a free-standing (100) film of 6 cation layers cut from polar orthorhombic (Pca21) Hf0.5Zr0.5O2, polar axis c, Hf and Zr in alternate planes, 1×2 cell, bare, doped with 1 La for Hf and 1 F for O per 51 Å² cell, dopants in the second cation layer at the face with the lower vacuum level before doping by LDA on r2SCAN+rVV10 geometries (remark: not checked against measurements) → E_sol(La), hexagonal La2O3 and HF consumed, monoclinic HfO2 and H2O released -1.162 eV per La, dopant-induced change in the vacuum energy difference across the slab (surface with higher E_vac before doping minus the opposite surface) -0.53 eV